Simulation summary

1. NbHoGe in P4/nmm: DFT-r2SCAN shear modulus G 55 GPa, Young's modulus 141 GPa
2. potassium dititanate in C2/m: DFT-r2SCAN shear modulus G 33 GPa, Young's modulus 86 GPa
3. SnRbS4 in P21/c: r²SCAN+rVV10 shear modulus G 12 GPa, Young's modulus 30 GPa
4. Ta4H3Se2S6 in P-6m2: DFT-r2SCAN shear modulus G 27 GPa, Young's modulus 66 GPa
5. CrTlF4 in C2/c: r²SCAN+U shear modulus G 22 GPa, Young's modulus 58 GPa
6. Y4GeS3 in R-3m: DFT-r2SCAN shear modulus G 53 GPa, Young's modulus 131 GPa
7. MoNbN2 in Pmmn: DFT-r2SCAN shear modulus G 185 GPa, Young's modulus 472 GPa
8. NiIn7V8O32 in C2/m: DFT-r2SCAN shear modulus G 42 GPa, Young's modulus 110 GPa
9. FeScB4 in Pbam: DFT-r2SCAN shear modulus G 208 GPa, Young's modulus 484 GPa
10. TiAl2 in Cmmm: DFT-r2SCAN shear modulus G 90 GPa, Young's modulus 215 GPa
11. ZnCs2Te2 in Ibam: DFT-r2SCAN shear modulus G 6 GPa, Young's modulus 16 GPa
12. ordered Hg0.5Zn0.5Te in P-4m2: DFT-PBEsol shear modulus G 18 GPa, Young's modulus 48 GPa